Task: estimate the DFT-PBEsol result for U$_4$B$_3$C$_5$ in Pmm2, no. 25.
Answer: DOS near E$_F$ (about ±0.4 eV) 1.082 states/eV per atom

Q: What does DFT-r2SCAN give for SrCaPtCuAl$_4$ in C2, no. 5 (chemically ordered, C2)?
A: The DOS near E$_F$ (about ±0.4 eV) is 0.395 states/eV per atom and the relative energy E$_{rel}$ (reference: Amm2 ordering) is 2.577 meV/atom.

Q: What does BEEF-vdW give for MoWIr6Ge8 in R3 (at 16 GPa)?
A: The DOS near E$_F$ (about ±0.4 eV) is 0.518 states/eV per atom.

Task: estimate the optB88-vdW result for As$_8$Te$_3$ in R-3m, no. 166 (biaxially strained by -1.5% in the (0001) plane).
Answer: DOS near E$_F$ (about ±0.4 eV) 0.200 states/eV per atom

Q: What does DFT-PBEsol give for Gd2Ni8SnGe in Immm?
A: The DOS near E$_F$ (about ±0.4 eV) is 0.733 states/eV per atom, the spin polarisation near the Fermi level is 0.67 % and the highest spin magnetic moment among all atomic sites is 6.955 μB.

Q: What does rev-vdW-DF2 give for Mn$_2$CAs$_2$O$_2$ in C2/m, no. 12?
A: The DOS near E$_F$ (about ±0.4 eV) is 0.271 states/eV per atom and the highest spin magnetic moment among all atomic sites is 4.083 μB.

Q: What does TASK give for Pd$_{12}$AuSn$_3$ in P4/mmm, no. 123?
A: The DOS near E$_F$ (about ±0.4 eV) is 0.637 states/eV per atom.

Q: What does DFT-r2SCAN give for CuAl$_2$O$_4$ spinel (uniaxial [001] strain of +1%)?
A: The DOS near E$_F$ (about ±0.4 eV) is 0.398 states/eV per atom, the spin polarisation near the Fermi level is -96.87 %, the highest spin magnetic moment among all atomic sites is 0.668 μB, the energy difference ΔE with respect to the unstrained lattice is -0.802 meV/atom and the longitudinal stress in uniaxial tension (+) or compression (−) is -0.830 GPa.

Q: What does DFT (LDA) give for VTi$_5$C$_6$ in C2/m, no. 12?
A: The DOS near E$_F$ (about ±0.4 eV) is 0.265 states/eV per atom.

Task: estimate the DFT-r2SCAN result for Fe6CoMn2Ni3 in P4mm.
Answer: DOS near E$_F$ (about ±0.4 eV) 0.775 states/eV per atom, spin polarisation near the Fermi level -29.78 % and highest spin magnetic moment among all atomic sites 2.876 μB

Q: What does DFT-HSE06 give for Ni$_{12}$AlP$_3$ in P4/mmm, no. 123 (biaxially strained by +1.6% in the (100) plane, cell otherwise fixed)?
A: The DOS near E$_F$ (about ±0.4 eV) is 0.420 states/eV per atom, the energy difference ΔE with respect to the unstrained lattice is 7.763 meV/atom and the average in-plane normal stress (+ tensile, − compressive) is 7.134 GPa.

Task: estimate the MS-PBEl result for NbMoSeTe$_3$ in P-6m2, no. 187.
Answer: DOS near E$_F$ (about ±0.4 eV) 0.545 states/eV per atom